When aqueous-phase scission of the Si-N linkage of the cluster SiF$_3$-N(SiH$_3$)$_2$ (model for Si3N4) by H$_2$O$_2$, keeping the O-O bond of H$_2$O$_2$ unbroken (3 further explicit waters, etchant at 1 mol/L, associative path) is calculated with ωB97M-V/C-PCM//B3LYP-D4 (remark: this method missed its lab check; ωB97M-V's Si-N barriers are far below those from measured etch rates), the ΔG‡ at 25 °C (maximum rise in G from the reactants or any prior minimum) is 68.0 kJ/mol and the log10 of the Eyring rate constant per bond (s⁻¹) at 25 °C and 1 M etchant is 0.9.

We ran rev-vdW-DF2 with spin-orbit coupling on a bilayer of WSiGeN4 (N-Si-N-W-N-Ge-N from the bottom) on MoSi2N4 in AbBcBbA BaAcAaB stacking (sites lettered from the bottom, anions in capitals, strained to a common lattice) (remark: not checked against measurements) and found that its calculated band gap is 1.35 eV.

When a Ga atom (bonded to 4 O; 2.15 Å from the defect) at an O vacancy (charge 0; the missing O was bonded to 3 Ga; nearest metals Ga at 1.5 Å, Ga at 1.6 Å, Ga at 2.1 Å, Ga at 3.6 Å and Ga at 3.7 Å) in amorphous Ga-Zn oxide (Ga:Zn = 5:1) is calculated with HSE06 on r2SCAN geometries (remark: such values missed their lab check; a learned potential made the glass), the NQCC C_Q for Ga-71 is 40.3 MHz.

We ran LAK on r2SCAN geometries on an O atom (neighbours Ga at 1.89 Å (which has 4 O), Ga at 1.95 Å (5 O), Ga at 2.13 Å (5 O), In at 2.64 Å (6 O); 1.8 Å from the defect) at an O vacancy (charge +2; the missing O was bonded to 3 Ga; nearest metals Ga at 1.9 Å, Ga at 1.9 Å, Ga at 2.0 Å, Ga at 3.5 Å and Ga at 3.6 Å) in amorphous ternary oxide containing indium and gallium in a mole ratio of 1 to 5 (remark: such values missed their lab check; a learned potential made the glass; the sign means little, as η is near 1) and found that its ¹⁷O NMR quadrupolar coupling parameter C_Q is 3.95 MHz and its η (EFG) is 0.94.

When a C atom (bonded to 3 H and C; one of 6 alike) of intact adsorbed 2,2,6,6-tetramethyl-3,5-heptanedione (enol) on a-Al$_2$O$_3$ (7.2 OH/nm²) (coverage 0.45 per nm²) is calculated with r2SCAN ΔSCF on r2SCAN+rVV10 geometries (remark: not checked against measurements; one small patch, and a learned potential made the glass; the surface is metastable, as it has a lower form), the core-level C 1s binding-energy shift (relative to C bonded to 3 H and C in gaseous Hthd, a mean over 6 such atoms) is -0.29 eV, the initial-state part of the C 1s shift (relative to C bonded to 3 H and C in gaseous Hthd, a mean over 6 such atoms) is 0.50 eV and the final-state (screening) part of the C 1s shift (relative to C bonded to 3 H and C in gaseous Hthd, a mean over 6 such atoms) is -0.79 eV.

When an O atom (bonded to 4 Ga; 3.58 Å from the defect) at an O vacancy (charge +2; the missing O was bonded to 3 Ga; nearest metals Ga at 1.7 Å, Ga at 2.0 Å, Ga at 2.8 Å, Ga at 3.3 Å and Ga at 3.3 Å) in amorphous Ga$_2$O$_3$ (a-Ga$_2$O$_3$) is calculated with r2SCAN (remark: such values missed their lab check; a learned potential made the glass; includes a lasting rearrangement of the glass), the ¹⁷O NMR quadrupolar coupling parameter C_Q is 2.07 MHz and the η (EFG) is 0.20.

When an ordered monolayer of the alkyne C8H6 (R-C≡CH → RCC* + ½ H2, R = phenyl) on bare (110)-oriented tantalum surface (4.35 molecules per nm², 2 per cell) is calculated with rev-vdW-DF2 (remark: this kind of calculation missed its lab check; such tilts were far too large), the mean tilt angle θ of the tails relative to the surface normal is 13.5 degrees.

When an O atom (bonded to 1 In and 3 Zn; 3.42 Å from the defect) at an O vacancy holding one H (charge +1; as H on metal; the missing O was bonded to 2 In and 2 Zn; nearest metals Zn at 1.9 Å, In at 2.3 Å, Zn at 2.6 Å, In at 2.7 Å and Zn at 3.1 Å) in amorphous ternary oxide containing indium and zinc in a mole ratio of 1 to 2 is calculated with LAK on r2SCAN geometries (remark: such values missed their lab check; a learned potential made the glass), the ¹⁷O NMR quadrupolar coupling parameter C_Q is -1.11 MHz.

When CH3CH2OH on clean Ag(111) (coverage 0.87 per nm², intact) is calculated with r2SCAN+rVV10, the Q$_{Bader}$(adsorbate), net is -0.01 e and the Φ(with adsorbate) − Φ(without adsorbate) is -0.51 eV.

We ran rev-vdW-DF2 on the band of the bend of OH bonded to Ga and In (the 3rd highest in wavenumber of 3 such; 2 modes per cell) at the reacting site before the step O-H* + AlMe3 → O-AlMe2* + CH4 on amorphous InGaZnO$_4$ with a surface OH density of 6.9 nm⁻² (1.2 nm² cell) (remark: such values missed their lab check in r2SCAN+rVV10; one small patch, and a learned potential made the glass) and found that its intensity-weighted average harmonic wavenumber is 797 cm-1.

We ran binary-encounter-Bethe (BEB) theory on G0W0 levels//ωB97X-D3(BJ) on gaseous InMe2(PH3) (name: dimethyl(phosphine)indium) (remark: not checked against measurements) and found that its ⟨σ$_{ion}$ v⟩ for Maxwellian electrons at kT_e = 2 eV is 1.5e-15 m³/s, its ⟨σ$_{ion}$ v⟩ for Maxwellian electrons at kT_e = 3 eV is 7.3e-15 m³/s, its ⟨σ$_{ion}$ v⟩ for Maxwellian electrons at kT_e = 5 eV is 3.4e-14 m³/s and its ⟨σ$_{ion}$ v⟩ for Maxwellian electrons at kT_e = 10 eV is 1.4e-13 m³/s.

When S diffusing along the Ir(111)/TiN(111) CSL interface (Ti termination) (matched at 16:13 surface cells, rotated by 13.9°, TiN strained by 0.8% and 0.8%) is calculated with RPBE (remark: the same calculation in r2SCAN missed its lab check; an idealized interface), the energy of substitutional S relative to the lowest-energy S configuration there is 0.20 eV, the E(S_Ir + V_Ir pair) − E(most stable S state there) is 0.00 eV and the energy of the S interstitial/interstitialcy relative to the lowest-energy S configuration there is 0.93 eV.

We ran ωB97M-V/SMD//B3LYP-D4 on scission of the hafnium–oxygen bond of Hf(OH)$_3$-OY(OH)$_2$(H$_2$O), a cluster model of doped or mixed HfO$_2$, by H$_3$PO$_4$ in water (3 further explicit waters, etchant at 1 mol/L, a path on which the metal first binds the new group) (remark: this method missed its lab check; the metal has fewer neighbors than in many solids, so may react far more easily than its film; the metal may hold too few waters; ωB97M-V's barriers on metals are below measured ones; forms with a further bridge, which can be much lower, were left out) and found that its in vacuo electronic energy contribution to the free energy of activation at 25 °C is 26.1 kJ/mol, its implicit solvation contribution to the free energy barrier at 25 °C is 18.6 kJ/mol, its zero-point vibrational energy (ZPVE) contribution to the Gibbs energy of activation at 25 °C is 0.7 kJ/mol, its thermal enthalpy contribution to ΔG‡ at 25 °C is -2.8 kJ/mol and its ΔG‡ − ΔH‡ at 25 °C (entropic term, −TΔS‡) is 6.0 kJ/mol.

When a Ga vacancy decorated with H near the interface of an Al$_2$O$_3$ overlayer on GaN(0001) (0.8 Å into the GaN from interface 1, the Ga face, (0001), of GaN against Al2O3) is calculated with r2SCAN (remark: one site in one model; the same calculation in HSE06 missed its lab check), the thermodynamic charge-state transition energy (-1/-2) from the valence band top of GaN is 1.26 eV.

We ran r2SCAN on HSE06 geometries on V$_\text{Si}$-Li$_\text{i}$ in diamond cubic Si (space group Fd-3m) (charge +1, spin 1, about C3v symmetry, nucleus: Si with 4 Si at 2.35 to 2.36 Å, 3.69 Å from the atom with the most spin, mean of 6 alike) and found that its net unpaired spin inside the atomic Voronoi polyhedron is 0.032 electrons.

When the TS for inward diffusion of O at Pd(111) (the most weakly bound atom of an adsorbed layer of 10.1 O atoms/nm² (6 per cell), with the others left on the surface, between its most stable site on the surface and that up to 2.15 Å deep) is calculated with rev-vdW-DF2 (remark: the highest saddle may be that of a move along the surface; rough, as the saddle is mainly a motion of other atoms; the saddle leads to a state with another adatom moved), the lower of the two O vibrational frequencies perpendicular to the path (host atoms fixed) is 346 cm-1 and the O vibrational frequency (higher of two transverse modes, frozen lattice) is 427 cm-1.